DFT results

formula; space group; method; formation energy per atom [eV atom⁻¹]
rhombohedral Hf2 K1 O6 Sb1; R3m; r²SCAN; -2.9
orthorhombic Sr3Ga2N4 (strontium gallium nitride); Pnna; r²SCAN; -0.8
monoclinic Mg2TaN3 (magnesium tantalum nitride); C2/c; r²SCAN; -1.3
orthorhombic CsDy2Cu3S5 (cesium dysprosium copper sulfide); Cmcm; r²SCAN; -1.5
Lu2C3Cl2; P-3m1; r2SCAN+D4; -1.2
rhombohedral Cr1 O6 Sb1 Sr2; R-3; r²SCAN; -2.6
GeCN2; P2/c; r²SCAN; 0.2
titanite-type CaAlTaO5; -; HSE06; -3.2
rhombohedral Ba1 Cl6 Se1; R-3m; r2SCAN+rVV10; -1.4
orthorhombic Y-Hg-Pb compound Y2Hg3Pb3; Pmmm; r²SCAN; -0.4
YMgRh4; P63mc; PBEsol; -0.5
cubic Ac1 H1 O1; P-43m; r²SCAN; -2.4